Calculations on Ca₄LaIn₅ in P4/mmm, #123 with DFT-r2SCAN yield a hyperbolic bandwidth of 0.00 eV and an average interband contribution to Im(ε) in the 800–2500 nm range of 24.
Calculations on La₄CoAu₂ in C2/m, #12 with DFT-r2SCAN yield a hyperbolic bandwidth of 0.00 eV and an average interband contribution to Im(ε) in the 800–2500 nm range of 42.
With DFT-r2SCAN, we obtain for Mg₄Ir₂InGe in P-6m2, #187 a hyperbolic bandwidth of 0.00 eV and an average interband contribution to Im(ε) in the 800–2500 nm range of 19.
Calculations on YPd₄Zn₃ in R-3m, #166 with DFT-r2SCAN yield a hyperbolic bandwidth of 0.00 eV and an average interband contribution to Im(ε) in the 800–2500 nm range of 31.
With DFT-r2SCAN, we obtain for BaAuZnGa₂ in I-4m2, #119 a hyperbolic bandwidth of 0.00 eV and an average interband contribution to Im(ε) in the 800–2500 nm range of 29.
With r2SCAN+rVV10, we obtain for BaRuSnP in P4/nmm, #129 a hyperbolic bandwidth of 0.28 eV and an average interband contribution to Im(ε) in the 800–2500 nm range of 14.
With DFT-r2SCAN, we obtain for Ti₂AgZn₃ in P4/mmm, #123 a hyperbolic bandwidth of 0.00 eV and an average interband contribution to Im(ε) in the 800–2500 nm range of 35.
With DFT-r2SCAN, we obtain for PdCu₆Zn₂ in C2/m, #12 a hyperbolic bandwidth of 0.00 eV and an average interband contribution to Im(ε) in the 800–2500 nm range of 21.
With DFT-r2SCAN, we obtain for La2Rh4Sn3Sb in P-4m2 a hyperbolic bandwidth of 0.00 eV and an average interband contribution to Im(ε) in the 800–2500 nm range of 35.
With DFT-r2SCAN, we obtain for Zr₂NiAl in P-1, #2 a hyperbolic bandwidth of 0.00 eV and an average interband contribution to Im(ε) in the 800–2500 nm range of 49.
With DFT-r2SCAN, we obtain for Sr₂Zn₂In₃ in Cmcm, #63 a hyperbolic bandwidth of 0.00 eV and an average interband contribution to Im(ε) in the 800–2500 nm range of 32.
Calculations on V₅Mo₄Ru in P4/mmm, #123 with DFT-r2SCAN yield a hyperbolic bandwidth of 0.00 eV and an average interband contribution to Im(ε) in the 800–2500 nm range of 48.
Calculations on Ca₂PtCuAl₄ in Amm2, #38 with DFT-r2SCAN yield a hyperbolic bandwidth of 0.00 eV and an average interband contribution to Im(ε) in the 800–2500 nm range of 29.
With DFT-r2SCAN, we obtain for Mg₆Rh₅Cu in Immm, #71 a hyperbolic bandwidth of 0.00 eV and an average interband contribution to Im(ε) in the 800–2500 nm range of 28.
Calculations on BaYMg6 in P-6m2 with DFT-r2SCAN yield a hyperbolic bandwidth of 0.00 eV and an average interband contribution to Im(ε) in the 800–2500 nm range of 46.
With DFT-r2SCAN, we obtain for CaPt₅Sb₂ in Immm, #71 a hyperbolic bandwidth of 0.00 eV and an average interband contribution to Im(ε) in the 800–2500 nm range of 38.